Relaxed structures from a DFT study of these cases:
- the reaction Fe(hfac)* + Hhfac(g) → Fe(hfac)2* + H* (on O) at a top Fe atom (originally bonded to 5 O) on bare α-Fe2O3(01-12)
- a top Fe atom (originally bonded to 5 O) carrying 1 hfac (the surface has 1 H on its O atoms) on bare α-Fe2O3(01-12)
- a top Fe atom (originally bonded to 5 O) carrying 2 hfac (the surface has 2 H on its O atoms) on bare α-Fe2O3(01-12)

They can include metastable forms and reference structures, such as a clean host or a free molecule. Learned potentials proposed many of the starting structures, and made any amorphous part.

A slab (C10F12Fe60H4O94), relaxed in r2SCAN+rVV10 with the first 50 atoms held:
180
Lattice="11.3597 0 0 0.7456 11.8824 0 0 0 30" pbc="T T F"
O 6.756 0.322 6.004
O 8.846 2.264 6
O 2.361 2.699 6.004
O 4.451 4.641 6
O 9.326 5.075 6.004
O 11.416 7.017 6
O 4.932 7.452 6.004
O 7.021 9.393 6
O 11.896 9.828 6.004
O 2.627 11.77 6
Fe 8.543 0.451 6.428
Fe 1.007 1.45 6.427
Fe 4.148 2.827 6.428
Fe 7.972 3.827 6.427
Fe 11.113 5.204 6.428
Fe 3.577 6.203 6.427
Fe 6.718 7.58 6.428
Fe 10.542 8.58 6.427
Fe 2.323 9.957 6.428
Fe 6.147 10.956 6.427
O 10.634 0.677 7.007
O 4.448 0.952 7.003
O 6.24 3.054 7.007
O 11.413 3.328 7.003
O 1.845 5.43 7.007
O 7.018 5.705 7.003
O 8.81 7.807 7.007
O 2.623 8.081 7.003
O 4.415 10.183 7.007
O 9.588 10.458 7.003
Fe 2.974 0.043 7.816
Fe 6.285 1.32 7.816
Fe 9.939 2.419 7.816
Fe 1.891 3.697 7.816
Fe 5.544 4.796 7.816
Fe 8.855 6.073 7.816
Fe 1.149 7.172 7.816
Fe 4.461 8.45 7.816
Fe 8.114 9.549 7.816
Fe 11.426 10.826 7.816
O 8.187 1.076 8.26
O 1.725 1.498 8.261
O 3.792 3.453 8.26
O 8.69 3.874 8.261
O 10.757 5.829 8.26
O 4.295 6.251 8.261
O 6.363 8.206 8.26
O 11.26 8.627 8.261
O 1.968 10.582 8.26
O 6.865 11.004 8.261
O 5.608 1.511 9.609
O 10.471 1.959 9.605
O 1.216 3.897 9.609
O 6.072 4.331 9.607
O 8.176 6.265 9.608
O 1.673 6.709 9.608
O 3.776 8.651 9.602
O 8.652 9.079 9.608
O 10.741 11.018 9.605
O 4.264 11.473 9.614
Fe 8.84 0.622 9.984
Fe 1.001 1.791 9.986
Fe 4.461 3.005 9.979
Fe 7.953 4.186 9.983
Fe 11.414 5.397 9.985
Fe 3.553 6.583 9.98
Fe 7.027 7.765 9.986
Fe 10.53 8.952 9.988
Fe 2.632 10.152 9.988
Fe 6.154 11.31 9.994
O 5.47 6.924 10.748
O 6.273 9.549 10.731
O 1.141 0.05 10.754
O 2.906 2.171 10.759
O 8.089 2.422 10.764
O 9.868 4.543 10.751
O 3.702 4.817 10.751
O 10.665 7.184 10.755
O 1.079 9.304 10.756
O 8.049 11.66 10.761
Fe 3.116 0.402 11.517
Fe 6.523 1.569 11.546
Fe 10.003 2.786 11.481
Fe 2.155 3.98 11.486
Fe 5.627 5.166 11.5
Fe 9.101 6.356 11.529
Fe 1.203 7.551 11.528
Fe 4.739 8.722 11.521
Fe 8.203 9.883 11.532
Fe 11.685 11.081 11.541
O 4.977 0.256 11.937
O 9.796 0.716 11.875
O 0.521 2.645 11.869
O 5.382 3.086 11.883
O 7.503 5.012 11.883
O 1 5.455 11.902
O 3.094 7.407 11.874
O 7.964 7.836 11.906
O 10.079 9.797 11.934
O 3.591 10.225 11.889
O 2.371 0.746 13.242
O 4.877 5.455 13.22
O 9.765 5.83 13.248
O 11.813 7.867 13.231
O 7.454 10.128 13.231
O 1.014 10.723 13.243
O 7.175 1.132 13.295
O 9.277 3.047 13.265
O 2.766 3.481 13.279
O 5.374 8.272 13.251
Fe 9.05 0.981 13.6
Fe 1.107 2.196 13.599
Fe 3.666 6.921 13.63
Fe 2.867 10.448 13.647
Fe 4.708 3.304 13.663
Fe 8.048 4.577 13.676
Fe 11.645 5.669 13.675
Fe 6.468 11.583 13.742
Fe 7.359 8.173 13.771
Fe 10.497 9.351 13.791
O 6.562 3.685 14.446
O 11.022 1.36 14.519
O 4.791 1.593 14.54
O 0.435 3.918 14.538
O 2.164 6.064 14.455
O 7.346 6.322 14.494
O 9.169 8.281 14.464
O 2.927 8.711 14.462
O 4.806 10.801 14.504
O 9.998 11.217 14.569
Fe 3.194 0.647 15.021
Fe 2.448 4.257 15.042
Fe 1.2 7.9 15.018
Fe 4.881 8.887 15.036
Fe 10.044 3.112 15.065
Fe 5.628 5.549 15.079
Fe 9.407 6.491 15.122
Fe 12.025 11.353 15.108
Fe 6.682 1.92 15.286
O 11.701 9.465 15.435
O 4.225 4.298 15.451
O 9.135 4.645 15.514
O 11.225 6.623 15.486
O 4.657 7.065 15.46
O 2.485 11.429 15.474
O 8.63 1.79 15.581
O 6.673 8.899 15.629
O 7.349 11.881 15.601
O 2.254 2.293 15.701
H 7.095 9.744 15.842
Fe 9.097 11.75 16.23
H 1.527 2.035 16.282
O 8.983 9.916 17.028
O 6.251 2.601 17.101
O 11.237 11.643 17.065
F 6.522 5.403 17.202
F 8.797 7.175 17.411
C 9.659 9.343 17.908
C 11.594 10.825 17.968
C 6.77 3.205 18.068
F 2.486 10.093 18.052
O 8.066 0.531 18.166
F 1.395 0.344 18.276
C 6.21 4.623 18.292
F 4.888 4.612 18.404
C 8.999 8.055 18.432
C 10.884 9.735 18.449
C 1.647 11.017 18.553
C 8.237 1.454 18.986
C 7.716 2.752 18.978
F 7.804 8.323 18.953
H 11.322 9.14 19.234
F 6.722 5.253 19.347
F 9.73 7.421 19.35
F 10.445 1.197 19.78
H 7.998 3.411 19.782
F 1.643 10.866 19.886
C 9.157 1.101 20.176
F 9.694 11.733 20.591
F 9.003 1.916 21.227

A slab (C10F12Fe60H4O94), relaxed in r2SCAN+rVV10 with the first 50 atoms held:
180
Lattice="11.3597 0 0 0.7456 11.8824 0 0 0 30" pbc="T T F"
O 6.756 0.322 6.004
O 8.846 2.264 6
O 2.361 2.699 6.004
O 4.451 4.641 6
O 9.326 5.075 6.004
O 11.416 7.017 6
O 4.932 7.452 6.004
O 7.021 9.393 6
O 11.896 9.828 6.004
O 2.627 11.77 6
Fe 8.543 0.451 6.428
Fe 1.007 1.45 6.427
Fe 4.148 2.827 6.428
Fe 7.972 3.827 6.427
Fe 11.113 5.204 6.428
Fe 3.577 6.203 6.427
Fe 6.718 7.58 6.428
Fe 10.542 8.58 6.427
Fe 2.323 9.957 6.428
Fe 6.147 10.956 6.427
O 10.634 0.677 7.007
O 4.448 0.952 7.003
O 6.24 3.054 7.007
O 11.413 3.328 7.003
O 1.845 5.43 7.007
O 7.018 5.705 7.003
O 8.81 7.807 7.007
O 2.623 8.081 7.003
O 4.415 10.183 7.007
O 9.588 10.458 7.003
Fe 2.974 0.043 7.816
Fe 6.285 1.32 7.816
Fe 9.939 2.419 7.816
Fe 1.891 3.697 7.816
Fe 5.544 4.796 7.816
Fe 8.855 6.073 7.816
Fe 1.149 7.172 7.816
Fe 4.461 8.45 7.816
Fe 8.114 9.549 7.816
Fe 11.426 10.826 7.816
O 8.187 1.076 8.26
O 1.725 1.498 8.261
O 3.792 3.453 8.26
O 8.69 3.874 8.261
O 10.757 5.829 8.26
O 4.295 6.251 8.261
O 6.363 8.206 8.26
O 11.26 8.627 8.261
O 1.968 10.582 8.26
O 6.865 11.004 8.261
O 5.614 1.51 9.614
O 10.467 1.96 9.611
O 1.209 3.895 9.605
O 6.078 4.329 9.606
O 8.18 6.27 9.609
O 1.674 6.712 9.607
O 3.776 8.648 9.603
O 8.65 9.088 9.611
O 10.74 11.017 9.607
O 4.262 11.468 9.611
Fe 8.841 0.623 9.983
Fe 0.999 1.797 9.986
Fe 4.463 3.005 9.979
Fe 7.958 4.183 9.986
Fe 11.415 5.398 9.983
Fe 3.554 6.578 9.98
Fe 7.029 7.773 9.986
Fe 10.525 8.957 9.986
Fe 2.636 10.146 9.986
Fe 6.151 11.311 9.991
O 2.908 2.168 10.744
O 3.707 4.811 10.74
O 5.473 6.926 10.745
O 6.272 9.553 10.735
O 1.14 0.049 10.751
O 8.092 2.422 10.778
O 9.87 4.543 10.754
O 10.665 7.192 10.754
O 1.077 9.306 10.757
O 8.047 11.67 10.777
Fe 3.088 0.405 11.507
Fe 10.024 2.789 11.49
Fe 2.147 3.977 11.483
Fe 5.626 5.168 11.494
Fe 9.105 6.365 11.52
Fe 1.207 7.551 11.526
Fe 4.736 8.715 11.527
Fe 11.695 11.073 11.543
Fe 6.538 1.57 11.557
Fe 8.196 9.894 11.552
O 4.957 0.257 11.923
O 9.792 0.705 11.871
O 0.532 2.643 11.887
O 5.398 3.078 11.888
O 7.507 5.018 11.874
O 0.998 5.465 11.888
O 3.096 7.4 11.878
O 7.968 7.844 11.907
O 10.077 9.801 11.947
O 3.593 10.222 11.892
O 2.363 0.742 13.23
O 2.797 3.523 13.219
O 4.887 5.468 13.211
O 9.765 5.83 13.247
O 11.819 7.86 13.236
O 5.382 8.274 13.248
O 7.433 10.15 13.248
O 1.025 10.719 13.245
O 9.255 3.026 13.275
O 7.155 1.1 13.359
Fe 9.071 0.967 13.589
Fe 4.68 3.308 13.649
Fe 3.638 6.898 13.644
Fe 1.108 2.19 13.663
Fe 8.077 4.599 13.653
Fe 11.664 5.669 13.672
Fe 2.901 10.46 13.666
Fe 6.361 11.585 13.687
Fe 7.36 8.169 13.764
Fe 10.514 9.327 13.787
O 6.584 3.716 14.43
O 10.962 1.34 14.49
O 4.828 1.558 14.544
O 0.383 3.934 14.487
O 2.154 6.026 14.47
O 7.358 6.321 14.488
O 9.17 8.283 14.466
O 2.929 8.701 14.461
O 4.798 10.802 14.527
O 9.991 11.216 14.607
Fe 1.208 7.89 15.031
Fe 4.888 8.882 15.027
Fe 3.094 0.788 15.052
Fe 10.062 3.118 15.065
Fe 2.455 4.163 15.069
Fe 5.633 5.556 15.06
Fe 9.414 6.488 15.12
Fe 12.046 11.341 15.09
Fe 6.707 2 15.195
O 4.255 4.278 15.423
O 11.706 9.465 15.437
O 2.185 2.341 15.482
O 9.141 4.637 15.52
O 11.22 6.636 15.501
O 4.654 7.061 15.458
O 2.484 11.42 15.472
O 8.596 1.76 15.627
O 6.686 8.856 15.633
O 7.33 11.782 15.736
H 7.198 9.656 15.81
Fe 9.27 11.793 16.29
H 6.723 11.721 16.484
O 8.982 9.928 17.043
O 6.215 2.496 17.092
O 11.23 11.625 17.103
F 6.494 5.323 17.195
F 8.745 7.177 17.4
C 9.644 9.326 17.915
C 11.589 10.786 17.994
C 6.69 3.124 18.067
F 2.474 10.039 18.065
O 8.032 0.49 18.207
F 1.397 0.29 18.3
F 4.789 4.53 18.299
C 6.114 4.542 18.26
C 8.964 8.043 18.425
C 10.876 9.696 18.46
C 1.645 10.972 18.571
C 8.185 1.423 19.026
C 7.62 2.698 19.01
F 7.774 8.33 18.952
H 11.315 9.084 19.232
F 6.565 5.167 19.347
F 9.686 7.392 19.339
F 10.407 1.168 19.779
H 7.874 3.371 19.813
F 1.636 10.808 19.904
C 9.128 1.096 20.203
F 9.661 11.739 20.653
F 9 1.938 21.235

A slab (C10F12Fe60H4O94), relaxed in r2SCAN+rVV10 with the first 50 atoms held:
180
Lattice="11.3597 0 0 0.7456 11.8824 0 0 0 30" pbc="T T F"
O 6.756 0.322 6.004
O 8.846 2.264 6
O 2.361 2.699 6.004
O 4.451 4.641 6
O 9.326 5.075 6.004
O 11.416 7.017 6
O 4.932 7.452 6.004
O 7.021 9.393 6
O 11.896 9.828 6.004
O 2.627 11.77 6
Fe 8.543 0.451 6.428
Fe 1.007 1.45 6.427
Fe 4.148 2.827 6.428
Fe 7.972 3.827 6.427
Fe 11.113 5.204 6.428
Fe 3.577 6.203 6.427
Fe 6.718 7.58 6.428
Fe 10.542 8.58 6.427
Fe 2.323 9.957 6.428
Fe 6.147 10.956 6.427
O 10.634 0.677 7.007
O 4.448 0.952 7.003
O 6.24 3.054 7.007
O 11.413 3.328 7.003
O 1.845 5.43 7.007
O 7.018 5.705 7.003
O 8.81 7.807 7.007
O 2.623 8.081 7.003
O 4.415 10.183 7.007
O 9.588 10.458 7.003
Fe 2.974 0.043 7.816
Fe 6.285 1.32 7.816
Fe 9.939 2.419 7.816
Fe 1.891 3.697 7.816
Fe 5.544 4.796 7.816
Fe 8.855 6.073 7.816
Fe 1.149 7.172 7.816
Fe 4.461 8.45 7.816
Fe 8.114 9.549 7.816
Fe 11.426 10.826 7.816
O 8.187 1.076 8.26
O 1.725 1.498 8.261
O 3.792 3.453 8.26
O 8.69 3.874 8.261
O 10.757 5.829 8.26
O 4.295 6.251 8.261
O 6.363 8.206 8.26
O 11.26 8.627 8.261
O 1.968 10.582 8.26
O 6.865 11.004 8.261
O 5.609 1.514 9.609
O 10.469 1.961 9.611
O 1.212 3.897 9.605
O 6.074 4.333 9.607
O 8.175 6.261 9.603
O 1.678 6.714 9.612
O 3.778 8.644 9.605
O 8.651 9.087 9.611
O 10.739 11.015 9.607
O 4.259 11.467 9.607
Fe 8.848 0.628 9.982
Fe 1 1.797 9.989
Fe 4.46 3.009 9.979
Fe 7.951 4.175 9.984
Fe 11.428 5.399 9.979
Fe 3.559 6.587 9.984
Fe 7.025 7.765 9.978
Fe 10.534 8.953 9.989
Fe 2.638 10.14 9.988
Fe 6.14 11.31 9.99
O 1.138 0.048 10.748
O 2.906 2.172 10.746
O 3.705 4.819 10.744
O 6.274 9.547 10.737
O 8.088 2.422 10.773
O 9.872 4.541 10.753
O 5.473 6.932 10.764
O 10.669 7.187 10.751
O 1.077 9.301 10.76
O 8.049 11.674 10.767
Fe 3.089 0.408 11.509
Fe 10.024 2.783 11.496
Fe 2.147 3.981 11.492
Fe 5.621 5.167 11.505
Fe 9.128 6.324 11.503
Fe 1.212 7.551 11.542
Fe 8.205 9.913 11.517
Fe 11.694 11.074 11.548
Fe 6.527 1.573 11.554
Fe 4.746 8.716 11.564
O 4.963 0.255 11.908
O 9.79 0.708 11.871
O 0.531 2.651 11.89
O 5.39 3.087 11.888
O 7.502 5.012 11.885
O 0.997 5.471 11.896
O 3.105 7.412 11.906
O 7.979 7.811 11.861
O 10.071 9.793 11.945
O 3.589 10.22 11.88
O 2.351 0.755 13.219
O 2.799 3.54 13.224
O 4.891 5.485 13.225
O 9.755 5.837 13.249
O 11.799 7.865 13.242
O 7.429 10.096 13.237
O 1.028 10.724 13.243
O 7.144 1.096 13.334
O 9.245 3.028 13.272
O 5.415 8.306 13.31
Fe 9.045 0.961 13.591
Fe 7.361 8.132 13.62
Fe 1.103 2.191 13.672
Fe 4.683 3.315 13.654
Fe 8.062 4.58 13.667
Fe 11.657 5.669 13.683
Fe 3.644 6.915 13.679
Fe 2.896 10.466 13.654
Fe 6.387 11.561 13.68
Fe 10.465 9.332 13.804
O 6.573 3.698 14.445
O 4.77 10.828 14.436
O 10.949 1.347 14.495
O 4.813 1.569 14.532
O 0.369 3.937 14.494
O 2.15 6.038 14.489
O 7.339 6.358 14.513
O 9.094 8.295 14.478
O 2.925 8.704 14.487
O 9.991 11.197 14.568
Fe 3.102 0.779 15.045
Fe 1.184 7.897 15.03
Fe 10.044 3.102 15.066
Fe 2.451 4.162 15.074
Fe 5.63 5.555 15.075
Fe 9.388 6.487 15.112
Fe 4.835 8.929 15.113
Fe 12.037 11.347 15.09
Fe 6.652 1.961 15.232
O 4.246 4.291 15.438
O 11.682 9.466 15.433
O 2.181 2.337 15.47
O 9.117 4.628 15.508
O 11.189 6.645 15.505
O 4.702 7.088 15.493
O 2.483 11.42 15.46
O 8.558 1.716 15.599
O 7.318 11.723 15.654
H 6.82 10.972 16.097
O 6.155 9.485 16.305
Fe 9.186 11.731 16.251
H 6.564 8.86 16.91
O 9.001 9.867 17.035
O 6.212 2.512 17.093
O 11.21 11.631 17.073
F 6.507 5.313 17.218
F 8.645 7.224 17.385
C 9.696 9.3 17.904
F 2.497 10.128 18.048
C 11.595 10.818 17.974
C 6.695 3.109 18.082
O 8.019 0.451 18.181
F 1.366 0.372 18.27
C 6.141 4.532 18.292
F 4.818 4.538 18.356
C 9.064 7.999 18.426
C 10.913 9.711 18.449
C 1.647 11.043 18.549
C 8.146 1.358 19.027
C 7.603 2.646 19.026
F 7.97 8.28 19.144
F 9.881 7.26 19.17
H 11.372 9.114 19.223
F 6.623 5.153 19.369
F 10.333 1.091 19.871
H 7.85 3.294 19.851
F 1.644 10.886 19.884
C 9.037 0.991 20.235
F 9.562 11.616 20.626
F 8.855 1.791 21.292

A slab (C10F12Fe60H4O94), relaxed in r2SCAN+rVV10 with the first 50 atoms held:
180
Lattice="11.3597 0 0 0.7456 11.8824 0 0 0 30" pbc="T T F"
O 6.756 0.322 6.004
O 8.846 2.264 6
O 2.361 2.699 6.004
O 4.451 4.641 6
O 9.326 5.075 6.004
O 11.416 7.017 6
O 4.932 7.452 6.004
O 7.021 9.393 6
O 11.896 9.828 6.004
O 2.627 11.77 6
Fe 8.543 0.451 6.428
Fe 1.007 1.45 6.427
Fe 4.148 2.827 6.428
Fe 7.972 3.827 6.427
Fe 11.113 5.204 6.428
Fe 3.577 6.203 6.427
Fe 6.718 7.58 6.428
Fe 10.542 8.58 6.427
Fe 2.323 9.957 6.428
Fe 6.147 10.956 6.427
O 10.634 0.677 7.007
O 4.448 0.952 7.003
O 6.24 3.054 7.007
O 11.413 3.328 7.003
O 1.845 5.43 7.007
O 7.018 5.705 7.003
O 8.81 7.807 7.007
O 2.623 8.081 7.003
O 4.415 10.183 7.007
O 9.588 10.458 7.003
Fe 2.974 0.043 7.816
Fe 6.285 1.32 7.816
Fe 9.939 2.419 7.816
Fe 1.891 3.697 7.816
Fe 5.544 4.796 7.816
Fe 8.855 6.073 7.816
Fe 1.149 7.172 7.816
Fe 4.461 8.45 7.816
Fe 8.114 9.549 7.816
Fe 11.426 10.826 7.816
O 8.187 1.076 8.26
O 1.725 1.498 8.261
O 3.792 3.453 8.26
O 8.69 3.874 8.261
O 10.757 5.829 8.26
O 4.295 6.251 8.261
O 6.363 8.206 8.26
O 11.26 8.627 8.261
O 1.968 10.582 8.26
O 6.865 11.004 8.261
O 5.607 1.511 9.609
O 10.471 1.959 9.605
O 1.216 3.897 9.61
O 6.072 4.331 9.607
O 8.177 6.265 9.609
O 1.673 6.709 9.609
O 3.776 8.651 9.602
O 8.652 9.079 9.608
O 10.741 11.017 9.605
O 4.264 11.473 9.614
Fe 8.84 0.622 9.984
Fe 1.001 1.792 9.985
Fe 4.461 3.005 9.979
Fe 7.954 4.186 9.983
Fe 11.413 5.397 9.985
Fe 3.553 6.582 9.98
Fe 7.028 7.764 9.986
Fe 10.53 8.952 9.988
Fe 2.633 10.152 9.988
Fe 6.154 11.311 9.994
O 5.47 6.924 10.748
O 6.272 9.55 10.73
O 1.141 0.05 10.755
O 2.906 2.172 10.759
O 8.089 2.423 10.764
O 9.868 4.544 10.751
O 3.702 4.817 10.751
O 10.665 7.184 10.756
O 1.079 9.304 10.756
O 8.05 11.66 10.76
Fe 3.116 0.402 11.516
Fe 6.524 1.569 11.546
Fe 10.002 2.786 11.482
Fe 2.155 3.98 11.487
Fe 5.627 5.166 11.501
Fe 9.101 6.356 11.53
Fe 1.202 7.551 11.529
Fe 4.739 8.721 11.521
Fe 8.203 9.882 11.531
Fe 11.685 11.08 11.541
O 4.976 0.256 11.938
O 9.796 0.717 11.875
O 0.521 2.645 11.87
O 5.382 3.086 11.883
O 7.503 5.013 11.884
O 1 5.455 11.903
O 3.093 7.407 11.875
O 7.964 7.835 11.906
O 10.079 9.798 11.933
O 3.592 10.225 11.887
O 2.37 0.743 13.243
O 4.876 5.455 13.22
O 9.764 5.829 13.249
O 11.812 7.866 13.233
O 7.452 10.129 13.229
O 1.014 10.722 13.243
O 7.176 1.13 13.295
O 9.276 3.046 13.267
O 2.766 3.48 13.28
O 5.374 8.27 13.25
Fe 9.053 0.979 13.601
Fe 1.106 2.195 13.599
Fe 3.665 6.92 13.629
Fe 2.865 10.448 13.641
Fe 4.708 3.303 13.664
Fe 8.048 4.576 13.678
Fe 11.644 5.668 13.677
Fe 6.466 11.583 13.74
Fe 7.36 8.175 13.771
Fe 10.498 9.352 13.789
O 6.562 3.683 14.445
O 11.022 1.358 14.517
O 4.792 1.591 14.54
O 0.434 3.917 14.538
O 2.163 6.063 14.456
O 7.346 6.324 14.496
O 9.17 8.282 14.46
O 2.926 8.71 14.459
O 4.806 10.8 14.503
O 10 11.215 14.57
Fe 3.194 0.645 15.021
Fe 2.448 4.255 15.043
Fe 1.199 7.9 15.019
Fe 4.88 8.887 15.035
Fe 10.042 3.11 15.068
Fe 5.627 5.55 15.078
Fe 9.406 6.491 15.123
Fe 12.028 11.351 15.111
Fe 6.684 1.915 15.283
O 4.225 4.298 15.449
O 11.704 9.466 15.436
O 9.134 4.645 15.515
O 11.223 6.625 15.489
O 4.657 7.067 15.46
O 2.488 11.427 15.479
O 8.63 1.789 15.584
O 6.673 8.909 15.627
O 7.352 11.874 15.602
O 2.254 2.29 15.701
H 7.087 9.761 15.829
Fe 9.099 11.746 16.232
H 1.53 2.031 16.285
O 9.014 9.909 17.033
O 6.241 2.599 17.094
O 11.25 11.667 17.066
F 6.511 5.405 17.202
F 8.742 7.218 17.372
C 9.712 9.336 17.896
C 11.616 10.857 17.974
C 6.762 3.205 18.059
F 2.517 10.157 18.134
O 8.069 0.533 18.166
F 1.395 0.409 18.277
C 6.195 4.62 18.287
F 4.873 4.604 18.393
C 9.087 8.027 18.411
C 10.929 9.748 18.44
C 1.655 11.086 18.583
C 8.24 1.462 18.978
C 7.716 2.759 18.963
F 7.967 8.285 19.086
F 9.904 7.325 19.199
H 11.38 9.152 19.219
F 6.701 5.247 19.347
F 10.452 1.28 19.777
H 8 3.422 19.763
F 1.621 10.978 19.92
C 9.167 1.127 20.167
F 9.753 11.746 20.564
F 8.976 1.921 21.228

A slab (C10F12Fe60H4O94), relaxed in r2SCAN+rVV10 with the first 50 atoms held:
180
Lattice="11.3597 0 0 0.7456 11.8824 0 0 0 30" pbc="T T F"
O 6.756 0.322 6.004
O 8.846 2.264 6
O 2.361 2.699 6.004
O 4.451 4.641 6
O 9.326 5.075 6.004
O 11.416 7.017 6
O 4.932 7.452 6.004
O 7.021 9.393 6
O 11.896 9.828 6.004
O 2.627 11.77 6
Fe 8.543 0.451 6.428
Fe 1.007 1.45 6.427
Fe 4.148 2.827 6.428
Fe 7.972 3.827 6.427
Fe 11.113 5.204 6.428
Fe 3.577 6.203 6.427
Fe 6.718 7.58 6.428
Fe 10.542 8.58 6.427
Fe 2.323 9.957 6.428
Fe 6.147 10.956 6.427
O 10.634 0.677 7.007
O 4.448 0.952 7.003
O 6.24 3.054 7.007
O 11.413 3.328 7.003
O 1.845 5.43 7.007
O 7.018 5.705 7.003
O 8.81 7.807 7.007
O 2.623 8.081 7.003
O 4.415 10.183 7.007
O 9.588 10.458 7.003
Fe 2.974 0.043 7.816
Fe 6.285 1.32 7.816
Fe 9.939 2.419 7.816
Fe 1.891 3.697 7.816
Fe 5.544 4.796 7.816
Fe 8.855 6.073 7.816
Fe 1.149 7.172 7.816
Fe 4.461 8.45 7.816
Fe 8.114 9.549 7.816
Fe 11.426 10.826 7.816
O 8.187 1.076 8.26
O 1.725 1.498 8.261
O 3.792 3.453 8.26
O 8.69 3.874 8.261
O 10.757 5.829 8.26
O 4.295 6.251 8.261
O 6.363 8.206 8.26
O 11.26 8.627 8.261
O 1.968 10.582 8.26
O 6.865 11.004 8.261
O 5.607 1.512 9.608
O 10.473 1.963 9.604
O 1.213 3.9 9.603
O 6.081 4.336 9.607
O 8.176 6.271 9.614
O 1.674 6.712 9.608
O 3.778 8.643 9.605
O 8.646 9.079 9.615
O 10.744 11.017 9.604
O 4.259 11.46 9.61
Fe 8.843 0.632 9.982
Fe 0.998 1.81 9.987
Fe 4.456 3.013 9.983
Fe 7.963 4.186 9.988
Fe 11.415 5.394 9.986
Fe 3.556 6.568 9.983
Fe 7.025 7.77 9.984
Fe 10.526 8.947 9.984
Fe 2.636 10.142 9.984
Fe 6.143 11.304 9.991
O 1.145 0.053 10.748
O 3.707 4.81 10.746
O 6.27 9.542 10.739
O 2.912 2.166 10.751
O 8.095 2.425 10.759
O 9.869 4.548 10.762
O 5.476 6.924 10.754
O 10.659 7.187 10.758
O 1.076 9.301 10.754
O 8.049 11.66 10.753
Fe 3.089 0.403 11.517
Fe 6.525 1.572 11.513
Fe 10.023 2.794 11.511
Fe 2.148 3.974 11.504
Fe 5.641 5.163 11.503
Fe 9.101 6.352 11.537
Fe 1.205 7.54 11.525
Fe 4.719 8.716 11.522
Fe 8.195 9.899 11.541
Fe 11.703 11.094 11.505
O 4.958 0.248 11.913
O 9.802 0.709 11.852
O 0.544 2.646 11.872
O 5.4 3.087 11.885
O 7.514 5.015 11.903
O 0.996 5.468 11.892
O 3.093 7.394 11.883
O 7.979 7.843 11.946
O 10.076 9.797 11.925
O 3.572 10.216 11.895
O 2.333 0.721 13.233
O 7.197 1.108 13.248
O 2.798 3.53 13.24
O 4.891 5.472 13.223
O 11.818 7.868 13.239
O 7.42 10.135 13.233
O 9.284 3.026 13.284
O 9.764 5.873 13.262
O 5.356 8.268 13.255
O 0.973 10.681 13.259
Fe 9.137 0.972 13.6
Fe 1.102 2.196 13.663
Fe 4.681 3.321 13.653
Fe 8.097 4.511 13.68
Fe 11.669 5.64 13.687
Fe 3.627 6.899 13.654
Fe 7.274 8.175 13.732
Fe 10.674 9.415 13.705
Fe 2.855 10.461 13.669
Fe 6.354 11.562 13.702
O 10.973 1.313 14.45
O 4.792 1.569 14.48
O 6.568 3.68 14.464
O 0.386 3.917 14.46
O 2.154 6.027 14.484
O 7.357 6.359 14.527
O 2.913 8.688 14.472
O 4.763 10.79 14.493
O 9.177 8.388 14.595
O 9.993 11.192 14.597
Fe 3.099 0.767 15.049
Fe 6.728 1.842 15.009
Fe 5.642 5.551 15.05
Fe 2.465 4.163 15.117
Fe 9.399 6.403 15.13
Fe 1.189 7.869 15.068
Fe 4.841 8.885 15.054
Fe 12.017 11.348 15.208
Fe 10.114 3.069 15.251
H 9.063 8.879 15.437
O 2.193 2.318 15.5
O 4.272 4.287 15.469
O 9.094 4.611 15.489
O 11.203 6.605 15.492
O 4.683 7.064 15.484
O 11.708 9.453 15.46
O 2.477 11.41 15.498
O 8.565 1.777 15.553
O 6.658 9.012 15.631
O 7.301 11.87 15.603
H 6.924 9.95 15.671
Fe 9.068 11.761 16.212
O 10.499 0.007 17.04
O 10.936 2.869 17.046
O 8.996 9.85 17.001
F 1.592 4.564 17.303
F 8.745 7.267 17.306
C 0.486 2.496 17.802
C 8.286 9.518 17.988
C 11.249 0.132 18.064
O 7.858 0.5 18.083
F 1.32 9.754 18.24
C 1.481 3.589 18.251
F 6.844 7.636 18.291
C 8.121 8.01 18.254
C 0.627 1.242 18.421
F 2.702 3.116 18.488
C 7.676 10.358 18.913
C 0.747 10.75 18.928
C 7.898 11.735 18.894
H 1.343 1.149 19.225
F 10.88 10.343 19.297
F 5.559 1.515 19.368
F 1.037 4.188 19.36
F 8.682 7.687 19.424
H 7.08 9.927 19.703
C 6.478 0.732 19.958
F 1.464 10.943 20.042
F 7.375 1.521 20.554
F 5.857 0.016 20.905
